r2SCAN (Freysoldt) predicts that 3-fold coordinated VO with neighboring Nb and Sr in HfO2 for Δμ(O) = −1 eV has a thermodynamic trap depth for the first electron of 1.86 eV, an effective correlation energy U_eff of 0.527 eV and a binding energy (BE) of 2.25 eV.

HSE predicts that vacancy on a fourfold site next to Sn and Sc in Y2O3 at a relative chemical potential Δμ(O) of −4 eV has a thermodynamic trap depth for the first electron of 3.08 eV and an optical depth of the first trapped electron of 4.63 eV.